Calculated properties

We ran PBE+U on monoclinic Na5MnF8 (space group C2/m) and found that its formation energy is -2.92 eV/atom.
We ran MACE-MPA-0 (machine-learned potential) on rhombohedral ordered CoGa0.6Al0.4 (space group R-3m) and found that its formation energy is -0.42 eV/atom.
When rhombohedral TaWC2 (space group R-3m) is calculated with rSCAN, the density of states within about 0.2 eV of the Fermi level is 0.364 states/eV per atom and the mean Fermi velocity is 7.599 10⁵ m/s.
When cubic MnGa4 (space group Im-3m) (ε_[111] = +1.5%, uniaxial) is calculated with DFT (PBE) (remark: doubtful), the density of states within about 0.4 eV of the Fermi level is 0.351 states/eV per atom.
When trigonal ordered CdS0.5Se0.5 (space group P3m1) (ε_[0001] = +3%, uniaxial) is calculated with DFT (PBE), the lattice constant a is 4.253 Å, the lattice constant c is 7.216 Å, the density is 4.933 g/cm³, the mean distance to the nearest neighbour is 2.616 Å, the shortest distance from Se to its first shell of neighbours is 2.666 Å and the longest distance from Se to its first shell of neighbours is 2.719 Å.
When monoclinic ordered Ga0.75Al0.25As0.75Sb0.25 (space group Cm) (ε_[001] = -0.8%, uniaxial) is calculated with DFT (r2SCAN), the lattice constant a is 13.60 Å, the lattice constant b is 4.104 Å, the lattice constant c is 7.034 Å, the density is 5.006 g/cm³, the mean distance to the nearest neighbour is 2.471 Å and the shortest distance from As to its first shell of neighbours is 2.428 Å.
We ran HSE06@PBE on rhombohedral MgSnO3 (space group R32) (ε_[11-20] = -2.4%, uniaxial) and found that its theoretical band gap is 4.02 eV. Measurements on MgSnO3 (phase not stated) find an optical gap of 3.38 eV (film, direct allowed, spray-deposited from 1:1 Mg:Sn solution, annealed at 500 C, Tauc plot).
We ran SevenNet-0 (machine-learned potential) on ScInO3 (space group R32) and found that its elastic constant C44 is 61.27 GPa, its Poisson's ratio (Hill average) is 0.333, its longitudinal speed of sound in a polycrystal is 6.621 km/s, its transverse speed of sound in a polycrystal is 3.310 km/s and its elastic Debye temperature is 474.3 K.
We ran DFT (r2SCAN) on HfNbTi2O8 (space group Cmm2) and found that its net magnetic moment is 0.08 μB/atom.
When a sheet of SnSSe (+0.75% uniaxial strain in its plane, at right angles to a shortest lattice vector) is calculated with DFT (PBE), the electron affinity is 5.33 eV.
We ran DFT-LDA on a 2D sheet of MnZrPTe2 (remark: doubtful) and found that its work function is 4.74 eV.
We ran DFT (PBE) on tetragonal HfZr2Nb2N5 (space group I4mm) and found that its theoretical band gap is 0.00 eV.
We ran DFT (r2SCAN) on L10 TiGa ((001) biaxial strain, ε = +1.2%) and found that its density of states within about 0.2 eV of the Fermi level is 0.644 states/eV per atom, its mean Fermi velocity is 4.635 10⁵ m/s, its energy relative to the unstrained cell is 2.324 meV/atom and its mean in-plane stress, positive in tension is 2.262 GPa.
We ran WC on half-Heusler NbFeSb and found that its shear modulus (Hill average) is 85.76 GPa, its Young's modulus (Hill average) is 222.3 GPa, its elastic constant C11 is 340.1 GPa, its elastic constant C12 is 102.6 GPa and its elastic constant C44 is 68.81 GPa.
We ran MACE-MPA-0 (machine-learned potential) on cubic Ni2AuSn (space group Fm-3m) and found that its bulk modulus is 157 GPa.
We ran DFT-LDA on hexagonal Cd2AsCl (space group P-6m2) and found that its density of states within about 0.2 eV of the Fermi level is 0.310 states/eV per atom and its mean Fermi velocity is 4.429 10⁵ m/s.